Simulation summary

| formula | space group | method | lattice constant a [angstrom] | lattice constant c [angstrom] |
|---|---|---|---|---|
| GdYNi7 | R-3m | PBE+U | 4.948 | 36.09 |